{"compound": "bulk AlP (F-43m) in which 3.12% of the phosphorus sites are occupied by selenium (impurity density 7.6×10²⁰ cm⁻³)", "system": "periodic array of neutral dopants, at the undoped r2SCAN lattice, no spin-orbit coupling", "method": "LAK on r2SCAN geometries", "remark": "the same calculation in HSE06 missed its lab check", "calculated energy gap change due to doping, between the band edges of host character [eV]": 0.014}
{"compound": "Si", "system": "S_Si-Fᵢ associate, charge 0, spin 1/2, about Cs symmetry, nucleus: Si with 4 Si at 2.36 to 2.37 Å, 8.06 Å from the atom with the most spin", "method": "DFT-HSE06", "remark": "probably depends on the cell's size; sensitive to the k-mesh; the isotropic part lacks core polarization", "isotropic hyperfine constant a(²⁹Si) [MHz]": -19.8, "²⁹Si anisotropic HFCC A_aniso (A∥ = A_iso + 2A_aniso) [MHz]": -0.28}
{"compound": "(101) surface of α-cristobalite SiO₂ with a single-silanol density of 4.9 nm⁻²", "system": "C atom (in C4H10O2Sb; bonded to 2 H, O and C; C-O 1.44 Å, C-C 1.51 Å) of the adsorbed product of the step O-H* + Sb(OEt)3 → O-Sb(OEt)2* + EtOH, coverage 0.61 per nm²", "method": "PBEsol ΔSCF on r2SCAN+rVV10 geometries", "remark": "its lab check passed, but had no case like this; the product may have lower forms; less sure, as electrons probably drifted into a level that the hole pulls down", "binding energy E_b of the carbon 1s level with respect to the vacuum level of the surface without adsorbates (calibrated to one measured line) [eV]": 292.00}
{"compound": "a single Re adatom on Co(0001)", "method": "r2SCAN+rVV10", "remark": "this method missed its lab check on barriers", "hopping diffusion barrier E_hop along the lowest-barrier direction [eV]": 0.146}
{"compound": "TiF4 adsorbed on Al-terminated γ-TiAl(110) precovered with 8.8 CH3 per nm²", "system": "1.37 nm² cell", "method": "rev-vdW-DF2", "remark": "the surface itself rearranges; the layer rearranges into a higher form than its reference, and a lower one may exist; the layer has a lower arrangement that the search missed; the search may have missed a lower arrangement of the layer; may include a further rebuilding of the surface; the layer is metastable", "shortest Ti(adsorbate)–Ti(surface) bond length [Å]": 2.65, "shortest Ti–Al bond length between adsorbate and surface [Å]": 2.75, "shortest F–Al bond length between adsorbate and surface [Å]": 1.87, "longest Ti-F bond length in the adsorbate [Å]": 2.01}
{"compound": "gas-phase ion-pair formation e⁻ + SbMe2(NHtBu) → SbMe2⁻ + NHtBu⁺ (rearranged) + e⁻", "method": "ωB97M-V//ωB97X-D3(BJ)", "remark": "not checked against measurements", "thermodynamic threshold (T = 0 K) [eV]": 6.62}
{"compound": "clean (110) surface of tantalum", "system": "surface Ta atom (bonded to 10 Ta, and to F of the adsorbate; level with the adsorbate-free surface's top heavy atom; one of 4 alike) beside reacted MoF6 (split into F4Mo (on Ta) and 2 × F (on Ta)), coverage 0.81 per nm²", "method": "r2SCAN on r2SCAN+rVV10 geometries", "remark": "other products may be lower", "ground-state Bader charge of Ta [e]": 0.14, "net Bader charge of the core-ionized tantalum atom, core-hole charge included [e]": -0.54, "peak-to-peak variation of the initial-state tantalum 4f7/2 shift among like atoms [eV]": 0.18}
{"compound": "aq. reaction producing SiF(OH)₂(CH₂NH₂) + SiH₃(OH) from HF + Si(OH)₂(OSiH₃)(CH₂NH₂)", "system": "undissociated molecules at 1 mol/L in pure water, no explicit solvent", "method": "ωB97M-V/SMD//B3LYP-D4", "remark": "checked against only a few measurements; the continuum hydrates HF too weakly", "ΔG_rxn at 25 °C [kJ/mol]": -30.9, "electronic energy of reaction [kJ/mol]": -24.1}